DFT results

Q: What does rev-vdW-DF2 give for S2 Sb2 Se1 [R-3m, no. 166] (at 1 GPa) (remark: without LO-TO splitting)?
A: The ω_max(Γ) is 274 1/cm.

Task: estimate the DFT-r2SCAN result for Al3 As6 Ga2 Tl1 [P3m1, no. 156] (remark: without LO-TO splitting).
Answer: ω_max(Γ) 378 1/cm

Task: estimate the EAM (force field) result for Ag5 Co1 [P4/mmm, no. 123] (remark: without LO-TO splitting).
Answer: ω_max(Γ) 216 1/cm

Task: estimate the r2SCAN+D3(BJ) result for Na2ZnSiSe4 [I-42m] (remark: without LO-TO splitting).
Answer: ω_max(Γ) 421 1/cm

Q: What does DFT-PBEsol give for As2 Be3 P1 Rb1 Zn1 [Pmm2, no. 25] (remark: without LO-TO splitting)?
A: The ω_max(Γ) is 524 1/cm.

Task: estimate the DFT-HSE06 result for C1 In1 Lu1 Ti2 [P4/mmm, no. 123] (on the lattice of ScTi2InC) (remark: without LO-TO splitting).
Answer: ω_max(Γ) 720 1/cm

Task: estimate the PET-OMat-S (machine-learned potential) result for ZrMoZn4 [F-43m] (+0.5% biaxial strain in the (111) plane) (remark: without LO-TO splitting).
Answer: ω_max(Γ) 308 1/cm

Task: estimate the DFT-PBEsol result for Al1 Ga1 N2 [R-3m, no. 166] (at 4.5 GPa) (remark: without LO-TO splitting).
Answer: ω_max(Γ) 700 1/cm